DFT results

The (100) surface of Cd2ZnS3 (space group C2) (18.0 Å film) was studied in DFT (PBEsol), where its specific surface energy equals 0.45 J/m².

Nitrogen replacing oxygen (next to 2 Hf) in GeHf2O6 (space group C222) (4.17% N) was studied in HSE06@PBE, where its calculated largest gap near EF equals 2.278 eV, its calculated energy gap between occupied and unoccupied states equals 2.275 eV, its net magnetic moment of the simulation cell (spin only) equals 1 μ_B and its maximum atom-resolved spin moment equals 0.272 μ_B.

ordered Mg0.5Cd0.5Te (space group R3m) was studied in DFT (PBE), where its volume equals 35.1 Å^3/atom.

The (010) face of gold indium antimonide (Au2InSb) (space group P2_1/m) (8.6 Å film) was studied in DFT (PBE) (remark: doubtful), where its mean density of states in a window of roughly ±0.2 eV centred on EF equals 0.384 states/eV per atom.